Calculated properties

We ran one-shot HSE06 on r2SCAN+rVV10 orbitals and geometries on a free-standing (100) slab of tetragonal (P42/nmc) Hf$_{0.5}$Zr$_{0.5}$O$_2$ with 8 cation layers (hkl for a 3.6 × 3.6 × 5.2 Å cell, Hf/Zr planes alternating, 2 × (O → 2 F) per face per 37 Å²) (remark: not checked against measurements; it may have no barrier to the lower form; rough, as the bare film leaves this phase; only metastable) and found that its ΔE per O → 2 F exchange vs. the bare slab (HF in, H$_2$O out, negative if favorable) is -1.889 eV.
We ran r2SCAN on r2SCAN+rVV10 geometries on a free-standing (100) slab of tetragonal (P42/nmc) HfO$_2$ with 8 cation layers (indexing cell 3.6 Å × 3.6 Å × 5.2 Å, HF uptake of 1 per 37 Å² per side) (remark: not checked against measurements; it may have no barrier to the lower form; rough, as the bare film leaves this phase; only metastable) and found that its average adsorption energy E$_{ads}$ per HF molecule, referenced to the clean slab (negative if favourable) is -2.009 eV.